First-principles data

24R-SiC by GFN1-xTB (tight binding) -> harmonic mean of the directional hole effective masses 0.923 m0 [experimental value: SiC (α, hexagonal, P63mc): hole mass = 1 m_e]
GeSi2N4 (Pm, monoclinic), -1% equibiaxial strain in (001) by GGA-PBE (remark: doubtful) -> harmonic mean of the directional hole effective masses 1.235 m0, energy relative to the unstrained structure 3.374 meV/atom
ZrTi3O8 (Cm, monoclinic), under 10 GPa by r²SCAN (remark: doubtful) -> harmonic mean of the directional hole effective masses 3.449 m0
LaYAl2O6 (R32, rhombohedral), -1% equibiaxial strain in (0001) by GGA-PBE -> harmonic mean of the directional hole effective masses 1.672 m0, energy relative to the unstrained structure 3.251 meV/atom, direction-averaged in-plane stress σip (positive for tension) -4.583 GPa
InS, sheet by rSCAN -> harmonic mean of the directional hole effective masses 0.540 m0
Zn4SSeTe2 (Pm, monoclinic), under 0.5 GPa by GGA-PBE -> harmonic mean of the directional hole effective masses 0.221 m0
Cd3Hg3S5Se (P3m1, trigonal) by mBJ -> harmonic mean of the directional hole effective masses 0.428 m0
Ge4SnSiN8 (R3m) by PW91 -> harmonic mean of the directional hole effective masses 0.725 m0